{"formula": "ScFrSe2", "sg": "P6_3/mmc", "case": "(11-20) slab, 10.0 Å film", "xc": "PET-MAD-S 1.6 (machine-learned potential)", "γ_surf [J/m²]": 0.4}
{"formula": "Al3PtY4", "sg": "Pmm2", "xc": "optB88-vdW", "D(E) averaged from about 0.4 eV below to about 0.4 eV above EF [states/eV per atom]": 0.869}
{"formula": "Zn5La4Ca", "sg": "P4/mmm", "case": "(101) slab, 10.8 Å film", "xc": "EV93", "remark": "doubtful", "D(E) averaged from about 0.2 eV below to about 0.2 eV above EF [states/eV per atom]": 1.002}
{"formula": "Al2CoTi", "sg": "R-3m", "xc": "DFT-HSE06", "remark": "doubtful: it includes the strain energy of another functional's geometry", "formation enthalpy [eV per atom]": -0.2}
{"formula": "ZnAu3", "sg": "P-6m2", "case": "(11-20) slab, 7.3 Å film", "xc": "DFT-r2SCAN", "average nearest-neighbour interatomic distance [angstrom]": 2.643, "film thickness t from the outermost nuclear positions [angstrom]": 5.587, "min. internuclear distance [angstrom]": 2.558}
{"formula": "Na2CdSnCl6", "sg": "R3", "case": "Se substituting for Cl (site 1 of 2), 1 in 24", "xc": "r²SCAN+D3(BJ)-ATM", "remark": "doubtful: it includes the strain energy of another functional's geometry", "substitutional energy [eV]": 2.5}
{"formula": "Co3RhMn4", "sg": "I4/mmm", "case": "(100) slab, 8.1 Å film", "xc": "DFT-PBEsol", "theoretical band gap Eg [eV]": 0.0}
{"formula": "Sn2AgPd", "sg": "P-3m1", "case": "(11-20) slab, 10.4 Å film", "xc": "HSE03", "theoretical band gap Eg [eV]": 0.0}
{"formula": "Ir", "sg": "C2/m", "case": "neutral interstitial N (N_i), 27-atom cell", "xc": "DFT-PBEsol", "D(E) averaged from about 0.4 eV below to about 0.4 eV above EF [states/eV per atom]": 0.986}
{"formula": "YScAsTe", "sg": "R3m", "case": "(11-20) surface, 6.0 Å film", "xc": "optPBE-vdW", "remark": "doubtful: it includes the strain energy of another functional's geometry", "γ_surf [J/m²]": 1.1}
{"formula": "In7P4As3", "sg": "P1", "case": "Ge-for-P substitution (Ge_P) (site 4 of 4), 1 in 8", "xc": "DFT-r2SCAN", "theoretical max. energy gap near EF [eV]": 0.360, "theoretical occupied-unoccupied gap [eV]": 0.000}
{"formula": "TlNO2", "sg": "P3_121", "case": "(10-10) slab, 11.1 Å film", "xc": "HSE12s", "theoretical lowest direct bandgap [eV]": 3.477}